Calculated properties

Task: estimate the diffusion Monte Carlo on cohesion (with LDA's fixed nodes) result for Na2SiTeO6 [R3].
Answer: cohesive energy E_coh from diffusion quantum Monte Carlo 4.46 eV atom⁻¹

Task: estimate the diffusion Monte Carlo on cohesion (with LDA's fixed nodes) result for Sb4Se3SI4 [Pm].
Answer: cohesive energy E_coh from diffusion quantum Monte Carlo 2.55 eV atom⁻¹